Computed values

Q: What does r²SCAN give for Ca<sub>4</sub>ZnSi<sub>3</sub> [Imm2]?
A: The V/N is 24 Å³ per atom.